DFT results

| Formula | Space group | System | Method | Remark | Result |
|---|---|---|---|---|---|
| IrTa | #141 | (110) surface plane, 9.6 Å thick layer | hybrid DFT (HSE06) | doubtful: it includes the strain energy of another functional's geometry | surface energy σ 2.99 J m-2 |
| FeNi8Pt2 | - | slab cut parallel to the (100) plane, slab thickness of about 12 Å, indexed in the ordered cell, Pt atoms nearest the surface replaced with Mn | AM05 | - | electron work function 3.52 eV |